Simulation summary

Formula; System; Functional; Remark; Shortest adsorbate–surface F–Zn distance [Å]
atomic F adsorbed on bare zinc-blende ZnS(110); 0.82 adsorbates per nm²; r²SCAN+rVV10; a bond of the surface opens; 1.96